RuNbSr8O12 (No. 148) by r²SCAN → calculated band gap 0.00 eV